DFT results

Within DFT-r2SCAN, HfO4Sn (space group #18) is found to have a magnetic moment of 0.00 μB/atom. Within DFT-r2SCAN, TlBH4 (thallium(I) borohydride) (space group #186) is found to have a magnetic moment of 0.00 μB/atom. Within r²SCAN+rVV10, YAu2ScO4 (space group P2/m) is found to have a magnetic moment of 0.00 μB/atom. Within DFT-r2SCAN, Br9Cs3Sn2 (space group #156) is found to have a magnetic moment of 0.00 μB/atom. Within DFT-r2SCAN, Cu3BeP2 (space group P-4m2) is found to have a magnetic moment of 0.00 μB/atom. AsLuPd (space group #189) was studied in DFT-r2SCAN, where its magnetic moment equals 0.00 μB/atom. Within r²SCAN+rVV10, BNb4Ni (space group #124) is found to have a magnetic moment of 0.00 μB/atom. Within r²SCAN+D3, Li2BeH4 (lithium tetrahydroberyllate) (space group #227) is found to have a magnetic moment of 0.00 μB/atom.